With B2GP-PLYP-D3(BJ)//ωB97X-D3(BJ), we obtain for gaseous ZnCl2(NMe3) (name: dichloro(trimethylamine)zinc) (remark: not checked against measurements) a vertical ionisation energy (VIE) of 10.13 eV, an adiabatic ionization energy (cation is a weakly bound complex of fragments) of 8.53 eV, an adiabatic electron affinity EA_ad of 0.40 eV and a vertical detachment energy (VDE) of the anion of 1.61 eV.
With ωB97M-V without VV10//ωB97X-D3(BJ), we obtain for gaseous Ru(iPrCp) (name: (isopropylcyclopentadienyl)ruthenium) a permanent dipole moment (PDM) of 1.48 D.